DFT results

ligand dissociation step Ni(cyclo[C(CHCH3)CHCHCHCH])(ad) → cyclo[C(CHCH3)CHCHCHCH](ad) + Ni(ad) on the Al-terminated (100) facet of NiAl; r2SCAN+rVV10//rev-vdW-DF2 (remark: this method puts whole depositions too far uphill); reaction energy with each species adsorbed separately: 0.10 eV
the reaction SiH3Cl* → SiH3* + Cl* on Si-terminated CoSi2(111) precovered with 0.7 iPr-dad per nm², 1.49 nm² cell, iPr-dad: 1,4-diisopropyl-1,4-diazabutadiene; optB88-vdW//rev-vdW-DF2 (remark: not checked against measurements); reaction energy with each species adsorbed separately: -0.72 eV
the reaction cyclo[CH2CH2CH2CH2CH2]* → cyclo[CH2CH2CH2CH2CH]* + H* on Al/Ru-terminated RuAl(110); r2SCAN+rVV10//rev-vdW-DF2 (remark: not checked against measurements; the slab's lower magnetic state isn't used); reaction energy with each species adsorbed separately: -0.40 eV
Ge(110), with one H on each top Ge atom, etch step (*Ge)(*GeH)2GeF + F(g) → (*GeH)2GeF2 + *Ge• (F• breaking the Ge-Ge back bond), 1.36 nm² cell; r2SCAN+rVV10 (remark: not checked against measurements); energy change from the separated reactants to the product: -3.06 eV
dissociation of adsorbed CH3N(CH3)CH2CH into adsorbed N(CH3)2 and CH2CH on Ni/Si-terminated NiSi(010) (lattice parameters b < a < c); optB88-vdW//rev-vdW-DF2 (remark: not checked against measurements); reaction energy with each species adsorbed separately: -0.39 eV
reaction AlCpCl* → Al(Cp)* + Cl* on Al/Cu-terminated η2-CuAl(001) (axes b < c < a); RPBE//rev-vdW-DF2 (remark: this method puts whole depositions too far uphill); reaction energy with each species adsorbed separately: -0.10 eV
GaF3(01-12) surface with one added formula unit of GaF3, ligand transfer F* + Si(CH3)4 → CH3* + SiF(CH3)3, which hands CH3 to the added Ga atom (originally bonded to 6 F), 2.01 nm² cell; HSE06-D3(BJ)//r2SCAN+rVV10 (remark: not checked against measurements; a surface atom is also pulled from its site; the product has a lower form); reaction energy ΔE = E(separated products) − E(separated reactants): -0.89 eV; E_des of the gaseous product: 1.28 eV
glassy GeO2, reaction Ge-O + NH3 → Ge-NH2 + H-O of one molecule with one Ge-O bond, at one 1.77 Å bond picked for a low transition state, with the attacked Ge bonded to 4 O, and the leaving O to 2 Ge at an angle of 114° to the bond; r2SCAN+rVV10 (remark: this method missed its lab check on reaction energies; a learned potential made the glass); product-state energy with the free molecule plus empty glass as the zero of energy (negative = more stable): -0.75 eV
elementary step CH3C(CH2)O* + * → CH3C(CH)O* + H* on Pt(111); RPBE//rev-vdW-DF2 (remark: not checked against measurements); reaction energy with each species adsorbed separately: -0.02 eV
Si0.5Ge0.5(100)-(2×1), with one H on each dimer atom, etch step (*Ge)(*Si)(*SiH)GeH + H(g) → (*Ge)(*SiH)GeH2 + *Si• (H• breaking the Ge-Si back bond, from the Ge side), at a site with one Ge that starts bonded to H at 1.54, Si at 2.40, Si at 2.46 and Ge at 2.44 Å, whose 2.40 Å bond breaks, 1.22 nm² cell; RPBE//r2SCAN+rVV10 (remark: not checked against measurements; one random arrangement of the alloy); E_rxn (product minus isolated reactants): -0.81 eV
otherwise clean InN(10-10), reaction In(CH3)2* → InCH3* + CH3* (decomposition of an adsorbed fragment; the group's CH3 moves to a surface In atom that is three or more bonds from its site, and its In atom bonds to a surface N atom that is two bonds from its site) at two bonded surface atoms (In-H and N-In(CH3)2), 1.61 nm² cell; r2SCAN+rVV10 (remark: not checked against measurements; the initial surface has a lower form; the surface rearranged as it relaxed); energy of reaction: -0.30 eV; energy of reaction to the product, lowest-energy site found: -1.00 eV
the reaction iPr-amd* → CH3CH(CH3)NC(CH3)NC(CH3)CH3* + H* on Al-terminated Ni2Al3(10-11), iPr-amd: N,N'-diisopropylacetamidinate; optB88-vdW//rev-vdW-DF2 (remark: not checked against measurements); reaction energy with each species adsorbed separately: -0.19 eV